## Sr3SnGe2F18 (Immm)
r²SCAN results
energy of mixing from SrSnF6 and SrGeF6 in the Fm-3m structure: 4.140 meV/atom